Within HSE06 at r2SCAN's lattice, C on O's site next to interstitial H in HfO2 (space group Pca21) (charge +3, at a 3-fold site of O, C1 symmetry) is found to have a d(H–C) at the defect of 1.093 angstrom.